Calculated properties

According to vdW-DF2, HfAg4Au4 [Cm, #8] (remark: doubtful: it includes the strain energy of another functional's geometry) has an alloy formation enthalpy from the I4/mmm parent compounds HfAu8 and HfAg8 of -66.37 meV atom⁻¹.

According to MACE-MPA-0 (machine-learned potential), HfAgAu7 [Fmm2, #42] (remark: doubtful: the cell and its end members may not have kept one structure) has an alloy formation enthalpy from the I4/mmm parent compounds HfAu8 and HfAg8 of -20.55 meV atom⁻¹.